Simulation summary

At the DFT-r2SCAN level, Bi₂Sn₃In₇ [P2/m] shows a computed band gap of 0.00 eV.
According to DFT-HSE06, C₉H₁₁NO₃S [P2₁/m] has a computed band gap of 3.83 eV.
At the r2SCAN+rVV10 level, C₂₂H₈I₂O₂ [P2₁/c] shows a computed band gap of 0.89 eV.
According to DFT-HSE06, PtNi₃Fe₄ [Pmma] has a computed band gap of 0.00 eV.
According to DFT-HSE06, ULa₃Rb₄Se₈ [R3̄m] has a computed band gap of 1.31 eV.
At the DFT-r2SCAN level, Pd₂YB [P6₂22] shows a computed band gap of 0.00 eV.
At the DFT-HSE06 level, Zr₂ZnSe₄ [Fd3̄m] shows a computed band gap of 0.00 eV.
At the DFT-HSE06 level, C₁₆H₁₂ClNO₃ [P1̄] shows a computed band gap of 3.41 eV.
According to DFT-HSE06, Y₂SiSe [I4₁/amd] has a computed band gap of 0.00 eV.
According to DFT-HSE06, Bi₂CsBr₇ [P1̄] has a computed band gap of 3.67 eV.
According to DFT-HSE06, SnNbP₃O₁₂ [R3c] has a computed band gap of 4.71 eV.
According to DFT-HSE06, Bi2MnSnO6 [R3] has a computed band gap of 3.31 eV.